{"compound": "strontium manganese germanide SrMnGe", "space_group": "Amm2", "method": "LDA, by the generalised Bloch theorem", "GBT spin-spiral energy gain ΔE vs. the lowest collinear state [meV per magnetic atom]": 0.0}